Computed values

SnW2TaSe3S5 (P3m1, trigonal), biaxially strained by +2.4% in the (0001) plane, cell otherwise fixed
functional: rev-vdW-DF2
remark: doubtful: the result may owe much to the strain of another method's geometry
near-Fermi-level density of states (DOS, window half-width ≈ 0.4 eV): 0.319 states/eV per atom

Zr2Cr2C3Si (P3m1, trigonal), constrained to the Cr2Nb2C3Si lattice
functional: DFT (LDA)
near-Fermi-level density of states (DOS, window half-width ≈ 0.4 eV): 0.632 states/eV per atom
degree of spin polarisation around EF: 4.93 %
max. atomic spin moment ms: 0.244 μB

Mo6CaS8 (R-3), +1.6% uniaxial strain along [0001], other dimensions held
functional: rev-vdW-DF2
remark: doubtful
near-Fermi-level density of states (DOS, window half-width ≈ 0.4 eV): 0.460 states/eV per atom

Cr5Se8 (P-3m1), at 2 GPa
functional: r²SCAN+rVV10
near-Fermi-level density of states (DOS, window half-width ≈ 0.4 eV): 0.307 states/eV per atom
degree of spin polarisation around EF: 83.36 %
max. atomic spin moment ms: 3.142 μB

palladium disulfide (Pbca, orthorhombic), biaxially strained by -2.4% in the (001) plane, cell otherwise fixed
functional: PBE+D3(BJ)
remark: doubtful
near-Fermi-level density of states (DOS, window half-width ≈ 0.4 eV): 0.168 states/eV per atom
strain energy: 17.32 meV/atom

W2MoReTe8 (Pm)
functional: DFT (LDA)
near-Fermi-level density of states (DOS, window half-width ≈ 0.4 eV): 0.371 states/eV per atom

Zn2AsBr (P3m1, trigonal)
functional: DFT (LDA)
near-Fermi-level density of states (DOS, window half-width ≈ 0.4 eV): 0.251 states/eV per atom

Al4In2N5P (P3m1, trigonal)
functional: DFT-PBE
near-Fermi-level density of states (DOS, window half-width ≈ 0.4 eV): 0.122 states/eV per atom

NbV2TiS8 (Pm, monoclinic)
functional: PW91
near-Fermi-level density of states (DOS, window half-width ≈ 0.4 eV): 0.422 states/eV per atom
degree of spin polarisation around EF: 55.65 %

CoMn2Li2O8 (C2/m, monoclinic), (001)-plane biaxial strain: +1%
functional: DFT-PBEsol
remark: doubtful
near-Fermi-level density of states (DOS, window half-width ≈ 0.4 eV): 0.373 states/eV per atom
degree of spin polarisation around EF: 71.49 %
max. atomic spin moment ms: 2.269 μB
strain energy: 1.360 meV/atom
average in-plane stress (tensile positive): 2.470 GPa

NiHgO2 (R-3m, rhombohedral)
functional: DFT-PBEsol
remark: doubtful
near-Fermi-level density of states (DOS, window half-width ≈ 0.4 eV): 0.433 states/eV per atom

SnSSe (Imm2, orthorhombic)
functional: DFT-PBE
near-Fermi-level density of states (DOS, window half-width ≈ 0.4 eV): 0.392 states/eV per atom

Mo3W2TaN6 (P3m1, trigonal), (11-20)-plane biaxial strain: +1.5%
functional: DFT-PBE
near-Fermi-level density of states (DOS, window half-width ≈ 0.4 eV): 0.697 states/eV per atom
strain energy: 6.245 meV/atom
average in-plane stress (tensile positive): 5.602 GPa

NiBe12 (I4/mmm, tetragonal)
functional: DFT-PBEsol
remark: doubtful: the average over energy may be far from the value at the Fermi level itself, and can even change the other way
near-Fermi-level density of states (DOS, window half-width ≈ 0.4 eV): 0.178 states/eV per atom

Ti2ZrN3 (C2/m, monoclinic), biaxially strained by +2.4% in the (010) plane, cell otherwise fixed
functional: TPSS
near-Fermi-level density of states (DOS, window half-width ≈ 0.4 eV): 0.420 states/eV per atom

V2Mo2S7Se (Pm, monoclinic), uniaxial strain ε = -3% along [001]
functional: r²SCAN+rVV10
near-Fermi-level density of states (DOS, window half-width ≈ 0.4 eV): 0.190 states/eV per atom
degree of spin polarisation around EF: -43.19 %
max. atomic spin moment ms: 0.926 μB